{"compound": "monoclinic Sr₄PbTe₃Se₂", "space_group": "Cm, No. 8", "method": "HSE12s", "remark": "doubtful: it includes the strain energy of another functional's geometry", "E_mix (ref. Sr₄PbSe₅ and Sr₄PbTe₅, both I4/m) [meV atom⁻¹]": 18.29}